DFT results

single N2 on free-standing 1L 1H-MoS2 (one molecule) with a one-ring hole of three Mo and three S columns
functional: HSE06-D3(BJ) on r²SCAN+rVV10 geometries
remark: r2SCAN+rVV10 missed its lab check on the few such cases measured; the empty sheet may be in a higher spin state; one such state, which may not be the lowest
chemisorbed-state energy referenced to the gas phase: -1.08 eV

one H2O molecule on free-standing monolayer h-BN with a triangular 16-atom hole (ten B and six N) whose 12 rim atoms are replaced by O, the relaxed defect's two sides differ, and one is called the upper
functional: r²SCAN+rVV10
remark: r2SCAN+rVV10 missed its lab check on the few such cases measured; only a gas that has settled in a well meets a barrier
relative energy of the membrane-crossing TS (free gas + sheet = 0): -0.293 eV

one He atom on free-standing monolayer hexagonal BN containing one divacancy
functional: r²SCAN+rVV10
remark: r2SCAN+rVV10 missed its lab check on the few such cases measured
relative energy of the membrane-crossing TS (free gas + sheet = 0): 1.49 eV
E_ads (physisorption, negative = bound): -0.014 eV
permeation barrier from the physisorbed state: 1.50 eV

one Xe atom on free-standing monolayer h-BN with a 13-atom hole (the three rings about one B) whose 9 rim atoms each carry one H
functional: RPBE-D3(0) on r²SCAN+rVV10 geometries
remark: r2SCAN+rVV10 missed its lab check on the few such cases measured; partly strain, at r2SCAN+rVV10's lattice constant; only a gas that has settled in a well meets a barrier
relative energy of the membrane-crossing TS (free gas + sheet = 0): -0.143 eV